Computed values

r²SCAN gives Sb substituting for Zn (4-fold site) in Zn2HfO4 (Imma) (1 in 8) a total spin moment per cell of 0.999 Bohr magnetons and a maximum spin magnetic moment on a single atom of 0.316 Bohr magnetons.
PBEsol predicts that Nb substituting for Al (site 3 of 3) in Al4CO4 (Cmc21) (6.25% Nb) has a total spin moment per cell of 2 Bohr magnetons.